When lanthanum tin nitride (La2SnN) [#66] is calculated with r²SCAN+rVV10, the free-carrier plasma frequency is 2.91 eV, the rms electron group velocity at E_F is 5.00 ×10⁵ m/s, the interconnect figure of merit ρλ is 30.9 ×10⁻¹⁶ Ω m², the minimum plasma energy ħω_p is 1.64 eV, the maximum plasma frequency is 3.72 eV and the ρλ along the most favorable axis is 20.4 ×10⁻¹⁶ Ω m².